A Si dangling bond (backed by three Si, a centre of the Pb family) near the interface of SiO₂/Si(110) (Si side of interface 2, d = 0.8 Å) was studied in HISS (remark: one site in one model; the same calculation in HSE06 failed its lab check), where its transition level above valence band of Si (+1/0) equals 0.25 eV.